* Ca₃PI₃ (space group Pm3̄m): GGA-PBE bulk modulus B 31 GPa
* TlCl (space group Fm-3m): PET-MAD-S 1.6 (machine-learned potential) bulk modulus B 21 GPa [measured: TlCl (CsCl type, Pm-3m): bulk modulus 24.04 GPa (single crystal, 300 K, adiabatic, ultrasonic pulse)]
* In3PAs2 (space group I-4m2): MACE-MPA-0 (machine-learned potential) bulk modulus B 58 GPa
* Ga₃In₂BSb₆ (space group P3m1): PET-MAD-S 1.6 (machine-learned potential) bulk modulus B 49 GPa
* Ag3Cu2NiSn2 (space group Pm): PET-OMat-S (machine-learned potential) bulk modulus B 87 GPa
* rocksalt titanium carbide (space group Fm3̄m): PET-OMat-S (machine-learned potential) bulk modulus B 241 GPa [measured: bulk modulus 247 GPa (initial value from lattice parameter compression, shock-based marker pressure scale, high-pressure X-ray diffraction)]
* Ba2La2MnO6 (space group I4/mmm): PET-OMat-S (machine-learned potential) bulk modulus B 76 GPa
* Sn₇NaK (space group P3m1): PET-OMat-S (machine-learned potential) bulk modulus B 30 GPa